{"compound": "As2 Ba1 Li4", "space_group": "R-3m, no. 166", "system": "(10-11) surface, 11.4 Å thick", "method": "mBEEF", "remark": "doubtful: it includes the strain energy of another functional's geometry", "surface energy [J/m²]": 0.48}
{"compound": "C4 Ca1 O4", "space_group": "I4_1/amd, no. 141", "system": "(110) surface, 4.9 Å thick", "method": "rVV10", "remark": "doubtful: it includes the strain energy of another functional's geometry", "surface energy [J/m²]": 0.50}
{"compound": "Au1 Br5 La4", "space_group": "C2/m, no. 12", "method": "PET-OMat-S (machine-learned potential)", "bulk modulus [GPa]": 18}
{"compound": "C2 Mo1 V1", "space_group": "P-3m1, no. 164", "system": "(10-10) surface, 9.9 Å thick", "method": "DFT-LDA", "surface energy [J/m²]": 2.40}
{"compound": "Mg1 Y2", "space_group": "Cmcm, no. 63", "system": "(001) surface, 8.1 Å thick", "method": "r²SCAN", "work function [eV]": 3.48}
{"compound": "Au1 Br4 K1 Rb1", "space_group": "Pmmm, no. 47", "method": "WC", "density of states within about 0.4 eV of the Fermi level [states/eV per atom]": 0.296}
{"compound": "Ca1 Sb1 Sc1", "space_group": "P4/nmm, no. 129", "system": "point defect Sb_i (q = 0), 24-atom supercell, elemental reference states", "method": "PET-MAD-S 1.6 (machine-learned potential)", "formation energy [eV]": 2.31}
{"compound": "As2 S1 Se2", "space_group": "C2/m, no. 12", "system": "point defect Cl_Se (3-fold site), substitution level 1/12", "method": "r2SCAN+D3(BJ)", "net spin moment of the cell [μB]": 1, "largest spin moment on one atom [μB]": 0.177}
{"compound": "KBH4", "space_group": "P42/nmc", "system": "(100) surface, 9.3 Å film", "method": "HSE", "electron affinity [eV]": 0.91}
{"compound": "Rh2 Ta3 V3", "space_group": "R32, no. 155", "method": "optB88-vdW", "remark": "doubtful: the average over energy may be far from the value at the Fermi level itself, and can even change the other way", "density of states within about 0.4 eV of the Fermi level [states/eV per atom]": 0.939}
{"compound": "Sc3Si5", "space_group": "P-62m", "method": "GGA-PBEsol", "formation energy [eV per atom]": -0.71, "experiment": "Sc3Si5 (AlB2 type, P6/mmm): formation enthalpy = -569 kJ/mol (298 K)"}
{"compound": "H2MnAsO5", "space_group": "C2/c", "method": "PBEsol+DMFT", "remark": "not the ground state", "largest lasting moment of a d shell in the paramagnet [μB]": 3.921, "largest instantaneous moment of a d shell [μB]": 3.996}